Calculated properties

Crystal	Symmetry	Case	Method	Calculated max. energy gap near EF [eV]	Calculated HOMO-LUMO energy gap ΔEHL [eV]
SrGa2B2O7	R32	-	DFT-HSE06	5.721	5.721
orthorhombic Pb₈S₇Se	Cmmm	Sn dopant on a Pb site (Sn_{Pb}) (site 4 of 4), 12.5% Sn	DFT-r2SCAN	0.387	0.387
orthorhombic SrLaCuTe₃	Cmcm	Zn dopant on a Cu site (Zn_{Cu}), 1 in 6	DFT-HSE06	1.348	0.000
monoclinic In₂GaAl₃P₆	Pm	Si dopant on an In site (Si_{In}) (site 2 of 2), 1 in 4	DFT-HSE06	1.627	0.000